Calculated properties

Formula	Symmetry	Case	Functional	Remark	Result
amorphous Ga-Zn oxide (Ga:Zn = 1:2)	-	O atom (bonded to 1 Ga and 2 Zn; 3.49 Å from the defect) at an O vacancy holding two H (charge 0; as two H on metals; the missing O was bonded to 1 Ga and 3 Zn; nearest metals Ga at 1.8 Å, Zn at 2.1 Å, Zn at 2.2 Å, Zn at 3.1 Å and Zn at 3.2 Å)	r²SCAN	such values missed their lab check; a learned potential made the glass; includes a lasting rearrangement of the glass	quadrupole coupling C_Q of ¹⁷O 4.03 MHz; field-gradient asymmetry η 0.22
1T-HfS₂	P3̄m1	substitutional Br on the S site	HSE	-	distance from the Br atom to its nearest neighbour, Hf (charge +1) 2.79 Å; displacement of the Br atom from the lattice site (charge +1) 0.16 Å; distance from the Br atom to its nearest neighbour, Hf (charge 0) 2.80 Å; displacement of the Br atom from the lattice site (charge 0) 0.16 Å
HF₂⁻-mediated Si–Ge bond scission in the SiGe model cluster Si(GeH₃)(SiH₃)(OH)-GeH₃ in water	-	associative attack at 1 molar etchant, with 3 more water molecules included explicitly	ωB97M-V/SMD//B3LYP-D4	this method missed its lab check; the change with temperature is unreliable; ωB97M-V's barriers for Ge and SiGe are far above those from measured etch rates	Gibbs energy barrier at 80 °C (largest rise from the reactants or any minimum reached first) 67.7 kJ/mol; log10 of the Eyring rate per bond in s⁻¹ (80 °C, 1 mol/L of etchant) 2.9
dissociation of adsorbed Ta(CH₃)₃Cl₂ into Ta(CH₃)₃Cl* and Cl* on Si-terminated TaSi₂(101̄2) bearing 6.5 CH₃ per nm²	-	A = 1.53 nm²	optB88-vdW//rev-vdW-DF2	the same calculation in rev-vdW-DF2 missed its lab check on clean surfaces' barriers; the saddle has no imaginary mode on a rigid slab; the surface itself rearranges; the layer rearranges into a higher form than its reference, and a lower one may exist	energy of the transition state relative to the gas-phase reactant 1.31 eV
the gas-phase ion-pair formation e⁻ + PtCp2 → PtCp⁺ + Cp⁻ + e⁻	-	-	PBE0-D3(BJ)//ωB97X-D3(BJ)	not checked against measurements; a ground state's spin is unsure	thermochemical threshold energy at 0 K 8.77 eV
OH-terminated α-cristobalite SiO₂(101) with 4.9 single Si-OH groups per nm²	-	band of the C-H stretch of CH2 bonded to C and N (the higher in wavenumber of 2 such; one mode per cell) at the reacting site after the step O-H* + SiMe3(NEt2) → O-SiMe2(NEt2)* + CH4, simulation cell of 1.6 nm²	r2SCAN+rVV10	not checked against measurements; the product may have lower forms	infrared intensity (per cell, field normal to the surface) 1.0 km/mol
reaction Rh(acac)(cod)* + O* → Rh(cod)* + CH3C(O)2CHC(CH3)O* on Rh(100)	-	acac: acetylacetonate, cod: 1,5-cyclooctadiene	rev-vdW-DF2	this method puts whole depositions too far uphill	reaction energy (each species adsorbed separately) 0.29 eV
bare anatase TiO2(101)	-	F atom (bonded to Cl, and to Ti of the surface; one of 2 alike) of intact adsorbed ClF3, coverage 0.86 per nm²	r2SCAN ΔSCF on r2SCAN+rVV10 geometries	not checked against measurements; at best metastable, as a reacted form is lower	initial-state part of the F 1s shift (relative to F bonded to Cl in gaseous ClF3, F-Cl 1.71 Å) 0.42 eV
OH-terminated Si(111) (one OH per top-layer Si)	-	etch step (*Si)3Si(OH) + HF(g) → (*Si)2SiF(OH) + *SiH (HF breaking the Si-Si back bond), in-plane cell area of 1.15 nm²	HSE06-D3(BJ)//r2SCAN+rVV10 with a CCSD(T) cluster correction	not checked against measurements	adsorption energy before reaction (negative if bound) -0.67 eV; reaction energy (from the separated reactants to the product) -0.68 eV
reaction of F⁻ with the Si(SiH₃)₃–Br cluster model of halogen-etched Si that breaks the Si–Br bond in water	-	A-type (associative) path, +1 explicit H2O, 1 M etchant	LC-ωPBE-D3(BJ)/SMD//B3LYP-D4	this method missed its lab check; no saddle was found, so a constrained structure stands in for it; with so few waters the separated reactants lie too high, so the etchant seems too reactive	Gibbs energy of the second transition state relative to the separated reactants (Si-Br breaks, 25 °C) -63.9 kJ/mol
amorphous mixed oxide of indium, gallium and zinc in the atomic proportions 1:3:2	-	O atom (bonded to 1 In, 1 Ga and 2 Zn; 2.93 Å from the defect) at an O vacancy (charge 0; the missing O was bonded to 1 In and 2 Ga; nearest metals Ga at 1.6 Å, Ga at 1.8 Å, In at 2.5 Å, Ga at 3.0 Å and Zn at 3.2 Å)	LAK on r2SCAN geometries	such values missed their lab check; a learned potential made the glass; the sign means little, as η is near 1	quadrupole coupling C_Q of ¹⁷O -2.05 MHz
Ir(Me-amd)(CO)₂(g) + Cl(g) → Ir(CH₃NC(CH₃)NCH₂)(CO)₂(g) + HCl(g)	-	Me-amd: N,N'-dimethylacetamidinate	transition-state theory with Eckart tunneling on ωB97M-V//ωB97X-D3(BJ)	not checked against measurements; in ωB97M-V at 300 °C it's limited by collisions, so only an upper bound; overstated, as the saddle lies below the reactants; the pair may be trapped as a complex	log10 of the reaction probability per collision (100 °C, high-pressure limit) 0.0; log10 of the reaction probability per collision (200 °C, high-pressure limit) 0.0; log10 of the reaction probability per collision (300 °C, high-pressure limit) -0.2; log10 of the reaction probability per collision (400 °C, high-pressure limit) -0.4
GeCl₄ + CH₃CH₂OH → GeCl₃OCH₂CH₃ + HCl (gas-phase protonolysis)	-	-	ωB97M-V//ωB97X-D3(BJ)	this method missed its lab check on activation energies	activation enthalpy at 298 K (from separated reactants, singlet path) 60.1 kJ/mol
interstitial O in amorphous Ga-Zn-O with an Ga/Zn atomic ratio of 1/5	-	site where the 0 charge state forms a peroxide anion, each O coordinated to two Zn, at 1.93 and 2.08 Å for one O and 1.94 and 1.98 Å for the other	HSE	a learned potential made the glass; not checked against measurements, and a related check on crystals missed; a single hole may be bound too weakly; one site in one model; includes a lasting rearrangement of the glass; a lower form of another sort isn't counted	transition level above valence band (-1/-2) 0.51 eV
amorphous In-Zn oxide (In:Zn = 1:5)	-	Zn atom (neighbours O at 1.81, 1.90 and 1.94 Å; nearest metal Zn at 2.70 Å; 2.26 Å from the defect) at interstitial H (charge +1; as a hydroxyl; nearest metals Zn at 2.3 Å, Zn at 2.4 Å, Zn at 2.6 Å, Zn at 2.7 Å and Zn at 2.8 Å)	HSE06 ΔSCF on r2SCAN geometries	not checked against measurements; a learned potential made the glass; includes a lasting rearrangement of the glass; without the cell's charged background, about 0.2 eV higher per unit of positive charge	core-level Zn 2p binding-energy shift (relative to its element's mean in the defect-free film) 0.42 eV
a-In-Ga-O (cation ratio In:Ga = 1:2)	-	O atom (bonded to 2 In and 1 Ga; to 3 In and 1 Ga without the defect; 1.56 Å from the defect) at interstitial H (charge -1; as a hydroxyl; nearest metals In at 2.5 Å, In at 2.5 Å, In at 2.5 Å, Ga at 2.9 Å and Ga at 3.1 Å)	r²SCAN	such values missed their lab check; a learned potential made the glass; metals trap two of the electrons, and in HSE06 such forms are almost never as stable as charge +1; includes a lasting rearrangement of the glass	quadrupole coupling C_Q of ¹⁷O 3.92 MHz; field-gradient asymmetry η 0.18
periclase (MgO)	-	pair made of substitutional Al on the Mg site and a Mg-site vacancy, charge 0, spin 1/2, about Cs symmetry, nucleus: Al with 6 O at 1.91 to 2.06 Å, part of the defect, 3.58 Å from the atom with the most spin	DD-PBE0 on HSE06 geometries	HSE06, which gave the structure, may spread the hole too far; its structure isn't quite that of the measured centre; the isotropic part lacks core polarization	isotropic ²⁷Al hyperfine coupling a -0.70 MHz; axial ²⁷Al hyperfine coupling b (A∥ = a + 2b) 0.40 MHz
amorphous In-Ga-Zn oxide (In:Ga:Zn = 2:1:1)	-	O atom (bonded to 1 In and 2 Ga; 2.66 Å from the defect) at an O vacancy holding two H (charge 0; as two H on metals; the missing O was bonded to 3 In; nearest metals In at 1.9 Å, In at 2.1 Å, In at 2.3 Å, In at 3.1 Å and Ga at 3.4 Å)	r²SCAN	not checked against measurements; a learned potential made the glass; with the core hole its sign may differ	initial-state O 1s binding-energy shift (relative to its element's mean in the defect-free film) 0.02 eV; initial-state O 1s binding-energy shift (relative to the same atom without the defect) 0.02 eV
O interstitial near the amorphous HfO₂/amorphous In₂O₃ interface	-	2.9 Å past interface 2 into the amorphous In₂O₃, for q = +1 bound to 1 Hf + 2 In, for q = -2 bound to 4 In	HSE	one site in one model; a metastable level; the glass itself may hold the carrier; not converged with the cell's size; its depth differs with its charge; this method missed its lab check	transition level above valence band of amorphous In2O3 (-1/-2) 1.39 eV; transition level below conduction band of amorphous In2O3 (-1/-2) 0.64 eV; transition level above valence band of amorphous HfO2 (-1/-2) 1.41 eV; transition level below conduction band of amorphous HfO2 (-1/-2) 4.14 eV
reaction Ti(CH3)2Cp2* + H* → Ti(CH3)Cp2* + CH4* on Si/Ti-terminated C54-TiSi2(131) (axes a < b < c)	-	-	harmonic transition-state theory on rev-vdW-DF2	this method missed its lab check on barriers; an adsorbate's ring lies on the surface, and has nearly left its metal; only an estimate, as no saddle converged	log10 of the backward rate constant in s⁻¹ (300 °C, per site at unit coverages) -7.5
reaction RuH₂(PF₃)₄* + H* → RuH(PF₃)₄* + H₂* on Al-terminated RuAl(100) precovered with 13.6 H per nm²	-	A = 1.61 nm²	rev-vdW-DF2	-	Ru-H distance in the transition state (breaking bond) 1.86 Å; H-H distance in the transition state (forming bond) 1.13 Å; magnitude of the transition state's imaginary frequency (rigid slab) 593 cm-1; net Bader charge on the adsorbate in the transition state -1.01 e; zero-point correction to the forward barrier -0.11 eV
MoF5 adsorbed on Mo(110) precovered with 10.7 O per nm²	-	1.12 nm² cell	rev-vdW-DF2	the layer rearranges into a higher form than its reference, and a lower one may exist; an adsorbed state may be short-lived; it may split as it lands; the layer has a lower arrangement that the search missed	net Bader charge on the adsorbate -0.69 e; work function change on adsorption 0.45 eV; highest harmonic wavenumber of the adsorbate 692 cm-1
InGaZnO₄ (amorphous)	-	Zn atom (with a share of the trapped electrons; neighbours O at 1.94, 2.01 and 2.20 Å; nearest metal In at 2.65 Å; 1.89 Å from the defect) at an O vacancy holding one H (charge -1; as H on metal; the missing O was bonded to 2 In, 1 Ga and 1 Zn; nearest metals In at 1.8 Å, Zn at 1.9 Å, Ga at 2.3 Å, In at 2.6 Å and Zn at 3.0 Å)	r²SCAN	not checked against measurements; a learned potential made the glass; it may ionize in a larger cell; metals trap two of the electrons, and in HSE06 such forms are almost never as stable as charge +1; without the cell's charged background, about 0.2 eV higher per unit of positive charge; with the core hole its sign may differ	initial-state Zn 1s binding-energy shift (relative to its element's mean in the defect-free film) 0.61 eV; initial-state Zn 1s binding-energy shift (relative to the same atom without the defect) 0.52 eV
pristine Ta(110)	-	ordered monolayer of the sulfonic acid C6H6O3S (R-SO3H → RSO3* + ½ H2, R = phenyl), Γ = 4.35 molecules nm⁻², 2/cell	rev-vdW-DF2	not checked against measurements	reaction energy per molecule (from the uncoated surface and the gas, negative if favourable) -2.88 eV; reaction energy per area (from the uncoated surface and the gas, negative if favourable) -12.5 eV/nm²; work function of the uncoated surface 5.01 eV